First-principles data

At the r²SCAN+rVV10 level, the reaction ZrCp(NMe2)3 → Zr(C5H5)(NMe2)2* + NMe2* (dissociative adsorption) on pristine α-quartz SiO$_2$(0001) reconstructed to close the surface with siloxane bridges (cell area 1.44 nm²) (remark: not checked against measurements) shows an adsorption energy before reaction (negative if bound) of -0.67 eV.